Simulation summary

| crystal | space group | case | functional | remark | result |
|---|---|---|---|---|---|
| ordered BaSe0.25Te0.75 | Cmmm, No. 65 | P_Se center, 1/4 substitution | DFT (PBEsol) | doubtful | substitution energy E_sub 3.1 eV |
| CrN2 | P6_3/mmc, No. 194 | Nb_Cr center, 1/18 substitution | DFT (r2SCAN) | - | lattice parameter a 2.735 Å; c 7.352 Å; mean distance between the dopant and its 6 nearest neighbours 2.053 Å; relative change in mean atomic volume 1.971 % |